We ran HSE06 on r2SCAN geometries on Zn₂SnO₄ (P₄₁₂₂) with 12.5% of the Sn sites occupied by Mo (1.5×10²¹ cm⁻³) (without spin-orbit coupling, periodic arrangement of neutral dopant atoms, undoped bulk r2SCAN cell dimensions) (remark: not checked against measurements) and found that its mean energy of the minority-spin Mo d level in the conduction band above the valence band edge is 5.31 eV, its E − E_V at the bottom of the minority-spin Mo d conduction-band level is 4.86 eV, its highest energy of the minority-spin Mo d-like states in the conduction band above the top of the valence band is 5.76 eV, its occupancy of the minority-spin Mo d level in the conduction band is 0.0 % and its fraction of the minority-spin Mo d conduction-band state localized on Mo is 67 %.